DFT results

DFT-r2SCAN predicts that orthorhombic FeTiB$_3$ [Cmcm, #63] has a B$_0$ of 238 GPa.
DFT-r2SCAN gives cubic RuMgLa$_4$ [F$\bar{4}$3m, #216] a B$_0$ of 45 GPa.
DFT-r2SCAN gives CaCoSi2 [P21/m] a B$_0$ of 111 GPa.
DFT-r2SCAN predicts that tetragonal CrWTa$_4$ [P4/mmm, #123] has a B$_0$ of 219 GPa.